* ordered Mg0.5Zn0.5O (P3m1), -3% (0001) biaxial strain: PBE V/N 12.0 Å³ per atom
* N4 Nb1 Ta2 V1 (P3m1), at a pressure of 1.5 GPa: PET-OMAD-S (machine-learned potential) V/N 12.1 Å³ per atom